formation of TiN* and Cl* from adsorbed TiNCl on (100)-oriented TiN with N/Ti surface termination
functional: optB88-vdW//rev-vdW-DF2
remark: the same calculation in rev-vdW-DF2 missed its lab check
activation barrier from the adsorbed reactant: 1.17 eV